DFT results

Within r2SCAN+SOC, cubic Ag1 Au1 Cd2 in Fm-3m, no. 225 is found to have a calculated band gap of 0.0 eV.